## 4H-SiC [P63mc], Ge on Si's site next to a vacancy of Si, on the hexagonal site of Si and the hexagonal site of Si, net spin 3 μB at charge -1 and 2 μB at charge -2, in a metastable form at charge -2
r²SCAN results
remark: the spin is unsure; the pair isn't bound at some charges
mass-weighted displacement ΔQ between the charge states (-1/-2): 0.73 amu^½ Å
largest displacement of an atom between the charge states (-1/-2): 0.06 Å

## alpha-aluminum(III) oxide, Pb dopant on an Al site (PbAl), total magnetic moment 0 μB for q = +1 and 1 μB for q = 0
r²SCAN results
mass-weighted displacement ΔQ between the charge states (+1/0): 2.84 amu^½ Å
largest displacement of an atom between the charge states (+1/0): 0.17 Å

## monoclinic hafnium(IV) oxide, Ta-N pair (TaHf–NO), 3-coordinate O site, mean O–Hf bond length 2.08 Å, spin-only moments 1 μB (charge +3) and 0 μB (charge +2), charge +2 in a higher-lying local minimum
DD-r2SCAN results
remark: one charge is never the lowest (negative U); the pair isn't bound at some charges
mass-weighted displacement ΔQ between the charge states (+3/+2): 2.95 amu^½ Å
largest displacement of an atom between the charge states (+3/+2): 0.15 Å